| Formula | Space group | Functional | Result |
|---|---|---|---|
| orthorhombic Li2PdH5 | Cmcm | DFT (r2SCAN) | principal EFG component Vzz at the Li site 0.07 ×10²¹ V/m²; (Vxx − Vyy)/Vzz at the Li site 0.56; size of the Li NMR quadrupolar coupling CQ 0.068 MHz; position of the highest-frequency peak in the lithium NQR spectrum 0.036 MHz; principal EFG component Vzz at the Pd site 3.45 ×10²¹ V/m²; (Vxx − Vyy)/Vzz at the Pd site 0.10 |
| orthorhombic RbCdRhF6 | Imma | DFT (r2SCAN) | principal EFG component Vzz at the Rb site 0.43 ×10²¹ V/m²; (Vxx − Vyy)/Vzz at the Rb site 0.06; size of the Rb NMR quadrupolar coupling CQ 1.40 MHz; position of the highest-frequency peak in the rubidium NQR spectrum 0.702 MHz; principal EFG component Vzz at the Cd site 8.15 ×10²¹ V/m²; (Vxx − Vyy)/Vzz at the Cd site 0.66 |
| monoclinic sodium antimony disulfide (NaSbS2) | C2/m | DFT (r2SCAN) | principal EFG component Vzz at the Na site -0.66 ×10²¹ V/m²; (Vxx − Vyy)/Vzz at the Na site 0.68; size of the Na NMR quadrupolar coupling CQ 1.67 MHz; position of the highest-frequency peak in the sodium NQR spectrum 0.898 MHz; principal EFG component Vzz at the Sb site -24.3 ×10²¹ V/m²; (Vxx − Vyy)/Vzz at the Sb site 0.07 |
| tetragonal Ba5CaZn4 | P4/mmm | DFT (r2SCAN) | principal EFG component Vzz at the Ca site 0.33 ×10²¹ V/m²; (Vxx − Vyy)/Vzz at the Ca site 0.00; size of the Ca NMR quadrupolar coupling CQ 0.328 MHz; position of the highest-frequency peak in the calcium NQR spectrum 0.070 MHz |
| hexagonal BaCa3S4 | P6_3/mmc | r²SCAN+rVV10 | principal EFG component Vzz at the Ba site -14.6 ×10²¹ V/m²; (Vxx − Vyy)/Vzz at the Ba site 0.00; size of the Ba NMR quadrupolar coupling CQ 83.4 MHz; position of the highest-frequency peak in the barium NQR spectrum 41.7 MHz |
| orthorhombic Pd3PtGa | Pnma | DFT (r2SCAN) | principal EFG component Vzz at the Ga site 5.63 ×10²¹ V/m²; (Vxx − Vyy)/Vzz at the Ga site 0.06; size of the Ga NMR quadrupolar coupling CQ 23.3 MHz; position of the highest-frequency peak in the gallium NQR spectrum 11.7 MHz |
| Ti2Ru3Al | P4/mmm | DFT (r2SCAN) | principal EFG component Vzz at the Ti site 0.45 ×10²¹ V/m²; (Vxx − Vyy)/Vzz at the Ti site 0.00; size of the Ti NMR quadrupolar coupling CQ 2.66 MHz; position of the highest-frequency peak in the titanium NQR spectrum 0.571 MHz; principal EFG component Vzz at the Al site -0.74 ×10²¹ V/m²; (Vxx − Vyy)/Vzz at the Al site 0.00 |
| tetragonal GdNi2Sn2 | P4/nmm | DFT (r2SCAN) | principal EFG component Vzz at the Gd site 3.58 ×10²¹ V/m²; (Vxx − Vyy)/Vzz at the Gd site 0.05; size of the Gd NMR quadrupolar coupling CQ 110 MHz; position of the highest-frequency peak in the gadolinium NQR spectrum 55.0 MHz |
| tetragonal LaPtPO | P4/nmm | DFT (r2SCAN) | principal EFG component Vzz at the O site 0.46 ×10²¹ V/m²; (Vxx − Vyy)/Vzz at the O site 0.00; size of the O NMR quadrupolar coupling CQ 0.282 MHz; position of the highest-frequency peak in the oxygen NQR spectrum 0.085 MHz |
| rhombohedral V2PTe2 | R-3m | r²SCAN+rVV10 | principal EFG component Vzz at the Te site -21.1 ×10²¹ V/m²; (Vxx − Vyy)/Vzz at the Te site 0.17 |
| MgPt5As | P4/mmm | DFT (r2SCAN) | principal EFG component Vzz at the Mg site -0.06 ×10²¹ V/m²; (Vxx − Vyy)/Vzz at the Mg site 0.00; size of the Mg NMR quadrupolar coupling CQ 0.266 MHz; position of the highest-frequency peak in the magnesium NQR spectrum 0.080 MHz; principal EFG component Vzz at the As site 4.11 ×10²¹ V/m²; (Vxx − Vyy)/Vzz at the As site 0.00 |
| Ba2PdGe2 | C2/m | DFT (r2SCAN) | principal EFG component Vzz at the Pd site 13.5 ×10²¹ V/m²; (Vxx − Vyy)/Vzz at the Pd site 0.04; size of the Pd NMR quadrupolar coupling CQ 216 MHz; position of the highest-frequency peak in the palladium NQR spectrum 64.7 MHz |
| triclinic K2NiI4 | P-1 | r²SCAN+U+rVV10 | principal EFG component Vzz at the Ni site 3.35 ×10²¹ V/m²; (Vxx − Vyy)/Vzz at the Ni site 0.30; size of the Ni NMR quadrupolar coupling CQ 13.1 MHz; position of the highest-frequency peak in the nickel NQR spectrum 6.67 MHz |
| rhombohedral TlZnGaO4 | R3m | DFT (r2SCAN) | principal EFG component Vzz at the Ga site -7.10 ×10²¹ V/m²; (Vxx − Vyy)/Vzz at the Ga site 0.00; size of the Ga NMR quadrupolar coupling CQ 29.4 MHz; position of the highest-frequency peak in the gallium NQR spectrum 14.7 MHz |
| Sr2InGe | Amm2 | DFT (r2SCAN) | principal EFG component Vzz at the In site -5.26 ×10²¹ V/m²; (Vxx − Vyy)/Vzz at the In site 0.21; size of the In NMR quadrupolar coupling CQ 98.3 MHz; position of the highest-frequency peak in the indium NQR spectrum 16.3 MHz; principal EFG component Vzz at the Ge site -4.78 ×10²¹ V/m²; (Vxx − Vyy)/Vzz at the Ge site 0.75 |
| LiBaScF6 | P-31c | DFT (r2SCAN) | principal EFG component Vzz at the F site 1.79 ×10²¹ V/m²; (Vxx − Vyy)/Vzz at the F site 0.29 |
| monoclinic LiPrO2 | P2_1/c | DFT (r2SCAN) | principal EFG component Vzz at the Li site -0.114 ×10²¹ V/m²; (Vxx − Vyy)/Vzz at the Li site 0.90; size of the Li NMR quadrupolar coupling CQ 0.111 MHz; position of the highest-frequency peak in the lithium NQR spectrum 0.062 MHz |
| tetragonal CsRbCa2P2 | P4mm | r²SCAN+rVV10 | principal EFG component Vzz at the Cs site -3.40 ×10²¹ V/m²; (Vxx − Vyy)/Vzz at the Cs site 0.00; size of the Cs NMR quadrupolar coupling CQ 0.282 MHz; position of the highest-frequency peak in the cesium NQR spectrum 0.060 MHz; principal EFG component Vzz at the Rb site -2.04 ×10²¹ V/m²; (Vxx − Vyy)/Vzz at the Rb site 0.00 |
| orthorhombic BaSrCuTe3 | Cmcm | r²SCAN+rVV10 | principal EFG component Vzz at the Ba site -4.46 ×10²¹ V/m²; (Vxx − Vyy)/Vzz at the Ba site 0.48; size of the Ba NMR quadrupolar coupling CQ 25.5 MHz; position of the highest-frequency peak in the barium NQR spectrum 13.2 MHz; principal EFG component Vzz at the Sr site -1.83 ×10²¹ V/m²; (Vxx − Vyy)/Vzz at the Sr site 0.82 |
| monoclinic Cs2Li2SrBr6 | C2/m | r²SCAN+rVV10 | principal EFG component Vzz at the Cs site -1.28 ×10²¹ V/m²; (Vxx − Vyy)/Vzz at the Cs site 0.29; size of the Cs NMR quadrupolar coupling CQ 0.106 MHz; position of the highest-frequency peak in the cesium NQR spectrum 0.023 MHz; principal EFG component Vzz at the Li site 0.24 ×10²¹ V/m²; (Vxx − Vyy)/Vzz at the Li site 0.07 |
| triclinic C13H13N3O2S | P-1 | r²SCAN+rVV10 | principal EFG component Vzz at the S site -22.8 ×10²¹ V/m²; (Vxx − Vyy)/Vzz at the S site 0.85; size of the S NMR quadrupolar coupling CQ 38.2 MHz; position of the highest-frequency peak in the sulfur NQR spectrum 21.3 MHz |
| trigonal SrMg2N2 | P-3m1 | DFT (r2SCAN) | principal EFG component Vzz at the Sr site -6.30 ×10²¹ V/m²; (Vxx − Vyy)/Vzz at the Sr site 0.00; size of the Sr NMR quadrupolar coupling CQ 46.5 MHz; position of the highest-frequency peak in the strontium NQR spectrum 7.74 MHz; principal EFG component Vzz at the Mg site 1.03 ×10²¹ V/m²; (Vxx − Vyy)/Vzz at the Mg site 0.00 |
| monoclinic Tm3FeSi3 | C2/m | DFT (r2SCAN) | principal EFG component Vzz at the Fe site -2.73 ×10²¹ V/m²; (Vxx − Vyy)/Vzz at the Fe site 0.65 |
| orthorhombic TlHg3Sb2Br3 | Pbcm | r²SCAN+rVV10 | principal EFG component Vzz at the Tl site -4.47 ×10²¹ V/m²; (Vxx − Vyy)/Vzz at the Tl site 0.25; principal EFG component Vzz at the Sb site 15.0 ×10²¹ V/m²; (Vxx − Vyy)/Vzz at the Sb site 0.27; size of the Sb NMR quadrupolar coupling CQ 197 MHz; position of the highest-frequency peak in the antimony NQR spectrum 58.2 MHz |
| orthorhombic Sc6Ir5Ge | Immm | DFT (r2SCAN) | principal EFG component Vzz at the Ge site 0.74 ×10²¹ V/m²; (Vxx − Vyy)/Vzz at the Ge site 0.73; size of the Ge NMR quadrupolar coupling CQ 3.49 MHz; position of the highest-frequency peak in the germanium NQR spectrum 0.555 MHz |
| triclinic TlCu2RuCl8 | P-1 | r²SCAN+U+rVV10 | principal EFG component Vzz at the Tl site -10.8 ×10²¹ V/m²; (Vxx − Vyy)/Vzz at the Tl site 0.26; principal EFG component Vzz at the Cu site -5.74 ×10²¹ V/m²; (Vxx − Vyy)/Vzz at the Cu site 0.32; size of the Cu NMR quadrupolar coupling CQ 30.6 MHz; position of the highest-frequency peak in the copper NQR spectrum 15.5 MHz |
| tetragonal CaLa2MgN | P4/mmm | r²SCAN+rVV10 | principal EFG component Vzz at the N site 2.11 ×10²¹ V/m²; (Vxx − Vyy)/Vzz at the N site 0.00; size of the N NMR quadrupolar coupling CQ 1.04 MHz; position of the highest-frequency peak in the nitrogen NQR spectrum 0.781 MHz |
| monoclinic Rb2Hg2PtBr8 | C2/m | r²SCAN+rVV10 | principal EFG component Vzz at the Rb site -2.36 ×10²¹ V/m²; (Vxx − Vyy)/Vzz at the Rb site 0.39; size of the Rb NMR quadrupolar coupling CQ 7.61 MHz; position of the highest-frequency peak in the rubidium NQR spectrum 3.90 MHz |
| monoclinic Ca8Rh2Ge | Cm | DFT (r2SCAN) | principal EFG component Vzz at the Rh site -4.16 ×10²¹ V/m²; (Vxx − Vyy)/Vzz at the Rh site 0.58; principal EFG component Vzz at the Ge site 9.76 ×10²¹ V/m²; (Vxx − Vyy)/Vzz at the Ge site 0.41; size of the Ge NMR quadrupolar coupling CQ 46.2 MHz; position of the highest-frequency peak in the germanium NQR spectrum 7.60 MHz |
| orthorhombic CsCdInF6 | Imma | DFT (r2SCAN) | principal EFG component Vzz at the Cs site -0.82 ×10²¹ V/m²; (Vxx − Vyy)/Vzz at the Cs site 0.69; size of the Cs NMR quadrupolar coupling CQ 0.068 MHz; position of the highest-frequency peak in the cesium NQR spectrum 0.014 MHz; principal EFG component Vzz at the Cd site 6.95 ×10²¹ V/m²; (Vxx − Vyy)/Vzz at the Cd site 0.99 |
| CsBaCuBr4 | P21/m | r²SCAN+rVV10 | principal EFG component Vzz at the Cs site -3.03 ×10²¹ V/m²; (Vxx − Vyy)/Vzz at the Cs site 0.92; size of the Cs NMR quadrupolar coupling CQ 0.251 MHz; position of the highest-frequency peak in the cesium NQR spectrum 0.049 MHz; principal EFG component Vzz at the Ba site -7.65 ×10²¹ V/m²; (Vxx − Vyy)/Vzz at the Ba site 0.91 |
| rhombohedral NaSr3TaS6 | R-3c | DFT (r2SCAN) | principal EFG component Vzz at the Na site -0.79 ×10²¹ V/m²; (Vxx − Vyy)/Vzz at the Na site 0.00; size of the Na NMR quadrupolar coupling CQ 1.98 MHz; position of the highest-frequency peak in the sodium NQR spectrum 0.988 MHz; principal EFG component Vzz at the Sr site -3.81 ×10²¹ V/m²; (Vxx − Vyy)/Vzz at the Sr site 0.23 |